Calculated properties

LDA gives tetragonal (P42/nmc) HfO2 with Y on 12.5% of the cation sites and compensating vacancies on 3.12% of the O sites (clamped to the polar phase's (111) plane at 0% biaxial strain, in its own lowest orientation, one quasi-random Hf28Y4O62 cell) (remark: not checked against measurements; the tetragonal cell is distorted, and is tetragonal only on average) a shortest edge length of the pseudo-cubic unit cell of 5.065 Å, a second-longest pseudocubic lattice parameter of 5.068 Å and a largest of the three pseudocubic cell lengths of 5.074 Å.
GGA-PBEsol gives strontium-doped ZrO2, antipolar orthorhombic phase (Pbca), 6.25% of cation sites doped, 3.12% of oxygen sites vacant as compensation (no applied stress, one SQS realization with cell contents Zr30Sr2O62) (remark: not checked against measurements) a shortest edge length of the pseudo-cubic unit cell of 5.058 Å, a second-longest pseudocubic lattice parameter of 5.148 Å and a largest of the three pseudocubic cell lengths of 5.228 Å.
GGA-PBEsol predicts that P42/nmc-phase ZrO2 with 12.5% Ge on the cation sublattice, dopants filling neighbouring cation planes one by one, the planes normal to the b axis of the polar phase (σ = 0, Zr28Ge4O64 supercell) (remark: not checked against measurements) has a shortest edge length of the pseudo-cubic unit cell of 5.014 Å, a second-longest pseudocubic lattice parameter of 5.084 Å and a largest of the three pseudocubic cell lengths of 5.131 Å.
GGA-PBEsol gives P42/nmc-phase ZrO2 whose cation sites are 3.12% Ba and whose O sites are 1.56% vacant, the vacancies compensating the dopant (epitaxial constraint: polar phase (111), biaxial strain -2%, orientation of lowest energy for this phase, 1 SQS, Zr31BaO63) (remark: not checked against measurements; the tetragonal cell is distorted, and is tetragonal only on average) a shortest edge length of the pseudo-cubic unit cell of 5.094 Å, a second-longest pseudocubic lattice parameter of 5.097 Å and a largest of the three pseudocubic cell lengths of 5.211 Å.
r²SCAN+rVV10 gives monoclinic (P21/c) Hf0.5Zr0.5O2 with N on 3.12% of the anion sites and compensating vacancies on 1.56% of the O sites (stress-free, one quasi-random Hf16Zr16O61N2 cell) (remark: not checked against measurements) a shortest edge length of the pseudo-cubic unit cell of 5.125 Å, a second-longest pseudocubic lattice parameter of 5.198 Å and a largest of the three pseudocubic cell lengths of 5.294 Å.
r²SCAN gives the monoclinic polymorph of Hf0.5Zr0.5O2 (space group P21/c) (epitaxial constraint: polar phase (001), biaxial strain -3%, orientation of lowest energy for this phase, 1 SQS, Hf16Zr16O64) (remark: not checked against measurements) a shortest edge length of the pseudo-cubic unit cell of 4.899 Å, a second-longest pseudocubic lattice parameter of 5.109 Å and a largest of the three pseudocubic cell lengths of 5.427 Å.
r²SCAN+rVV10 gives monoclinic (P21/c) HfO2 with Si on 6.25% of the cation sites (clamped to the polar phase's (001) plane at +2% biaxial strain, in its own lowest orientation, one quasi-random Hf30Si2O64 cell) (remark: not checked against measurements) a shortest edge length of the pseudo-cubic unit cell of 5.087 Å, a second-longest pseudocubic lattice parameter of 5.094 Å and a largest of the three pseudocubic cell lengths of 5.376 Å.
r²SCAN+rVV10 gives polar orthorhombic (Pca21) ZrO2 with Ce on 6.25% of the cation sites (clamped to the polar phase's (001) plane at -2% biaxial strain, in its own lowest orientation, one quasi-random Zr30Ce2O64 cell) (remark: not checked against measurements) a shortest edge length of the pseudo-cubic unit cell of 4.986 Å, a second-longest pseudocubic lattice parameter of 5.183 Å and a largest of the three pseudocubic cell lengths of 5.309 Å.
r²SCAN+rVV10 predicts that the P21/c monoclinic phase of HfO2 with Ti dopants occupying 12.5% of cation sites (epitaxial constraint: polar phase (111), biaxial strain 0%, orientation of lowest energy for this phase, 1 SQS, Hf28Ti4O64) (remark: not checked against measurements; the monoclinic phase is strongly distorted) has a shortest edge length of the pseudo-cubic unit cell of 5.013 Å, a second-longest pseudocubic lattice parameter of 5.124 Å and a largest of the three pseudocubic cell lengths of 5.367 Å.
GGA-PBEsol predicts that tetragonal (P42/nmc) HfO2 with Ca on 6.25% of the cation sites and compensating vacancies on 3.12% of the O sites (clamped to the polar phase's (001) plane at -2% biaxial strain, in its own lowest orientation, one quasi-random Hf30Ca2O62 cell) (remark: not checked against measurements; the tetragonal cell is distorted, and is tetragonal only on average) has a shortest edge length of the pseudo-cubic unit cell of 4.921 Å, a second-longest pseudocubic lattice parameter of 5.133 Å and a largest of the three pseudocubic cell lengths of 5.143 Å.
LDA predicts that antipolar orthorhombic (Pbca) Hf0.5Zr0.5O2 with Sc on 6.25% of the cation sites and compensating vacancies on 1.56% of the O sites (clamped to the polar phase's (001) plane at 0% biaxial strain, in its own lowest orientation, one quasi-random Hf15Zr15Sc2O63 cell) (remark: not checked against measurements) has a shortest edge length of the pseudo-cubic unit cell of 4.978 Å, a second-longest pseudocubic lattice parameter of 4.996 Å and a largest of the three pseudocubic cell lengths of 5.187 Å.
HSE gives the P21/c monoclinic phase of HfO2 with Sn dopants occupying 3.12% of cation sites (no applied stress, one SQS realization with cell contents Hf31SnO64) (remark: not checked against measurements) a shortest edge length of the pseudo-cubic unit cell of 5.127 Å, a second-longest pseudocubic lattice parameter of 5.169 Å and a largest of the three pseudocubic cell lengths of 5.307 Å.
r²SCAN+rVV10 gives calcium-doped tetragonal Hf0.5Zr0.5O2 (P42/nmc), 3.12% of cation sites, with O vacancies on 1.56% (compensating) plus 1.56% (uncompensated) of O sites (no applied stress, one SQS realization with cell contents Zr16Hf15CaO62) (remark: not checked against measurements) a shortest edge length of the pseudo-cubic unit cell of 5.072 Å, a second-longest pseudocubic lattice parameter of 5.076 Å and a largest of the three pseudocubic cell lengths of 5.172 Å.
r²SCAN gives Ce-doped tetragonal Hf0.25Zr0.75O2 (P42/nmc) with 6.25% of the cation sites substituted (no applied stress, one SQS realization with cell contents Zr23Hf7Ce2O64) a shortest edge length of the pseudo-cubic unit cell of 5.106 Å, a second-longest pseudocubic lattice parameter of 5.109 Å and a largest of the three pseudocubic cell lengths of 5.238 Å.
r²SCAN predicts that monoclinic (P21/c) ZrO2 with Se on 6.25% of the anion sites (σ = 0, Zr32O60Se4 supercell) (remark: not checked against measurements) has a shortest edge length of the pseudo-cubic unit cell of 5.255 Å, a second-longest pseudocubic lattice parameter of 5.288 Å and a largest of the three pseudocubic cell lengths of 5.317 Å.
GGA-PBEsol gives tetragonal (P42/nmc) ZrO2 with Sc on 6.25% of the cation sites and Nb on 6.25% of the cation sites (stress-free, one quasi-random Zr28Sc2Nb2O64 cell) (remark: not checked against measurements) a shortest edge length of the pseudo-cubic unit cell of 5.058 Å, a second-longest pseudocubic lattice parameter of 5.063 Å and a largest of the three pseudocubic cell lengths of 5.178 Å.